DFT results

| compound | symmetry | theory | result |
|---|---|---|---|
| Mo12P7 | P-6 | DFT-r2SCAN | imaginary dielectric function ε_2 (interband only) at 0.5 eV 100; imaginary dielectric function ε_2 (interband only) at 0.75 eV 72; imaginary dielectric function ε_2 (interband only) at 1 eV 63; imaginary dielectric function ε_2 (interband only) at 1.25 eV 47; imaginary dielectric function ε_2 (interband only) at 1.5 eV 35; imaginary dielectric function ε_2 (interband only) at 2 eV 29 |
| Na3Mg2NpO6 | C2/m | r²SCAN+U | ΔH_f -2.66 eV atom⁻¹ |
| Hf2CoB2 | Cmmm | DFT-r2SCAN | magnetic polarization J 0.23 T; spin polarization at the Fermi level 50 % |
| SrFeF5 | Cm | DFT-HSE06 | computed band-gap energy 5.09 eV |
| Tl7SbH12 | Pm | DFT-r2SCAN | Tl 6s orbital occupancy per atom 1.6; occupied Tl 6s band centre relative to E_F -5.83 eV; Tl 6p orbital occupancy per atom 1.4; occupied Tl 6p band centre relative to E_F -3.08 eV; Sb 5s orbital occupancy per atom 1.6; occupied Sb 5s band centre relative to E_F -8.65 eV |
| Li4Ni3Fe(PO4)4 | Pm | r²SCAN+U | avg. Bader vol. (Li) 3.0 Å^3; avg. Bader vol. (Ni) 9.2 Å^3; avg. Bader vol. (Fe) 9.8 Å^3; avg. Bader vol. (P) 2.8 Å^3; avg. Bader vol. (O) 13.6 Å^3 |
| Sn15Os3O14 | Cm | r²SCAN + SOC | hole-band spin splitting 20 meV; conduction-band spin splitting Δ_c 11 meV; conduction-band spin-splitting constant α 0.23 eV Å |
| BaGa | R-3m | r²SCAN+rVV10 | bulk modulus 20 GPa |
| La2RhIrAl4 | Amm2 | DFT-r2SCAN | resistivity × MFP, worst axis 18.2 ×10⁻¹⁶ Ω m² |
| Ni8As | I4/mmm | DFT-r2SCAN | magnetization M 0.45 μB per atom |
| K3ScTa2O8 | P-3m1 | DFT-r2SCAN | electron effective mass m* 1.30 m_0 |
| La3Mg4Cu4 | Immm | DFT-r2SCAN | real relative permittivity (n² − k²) at 633 nm -12; Im(ε) at 633 nm 19 |